First-principles data

r²SCAN run on Y2Au3Al5 (Ibam) finished: DOS at EF = 0.36 per eV per atom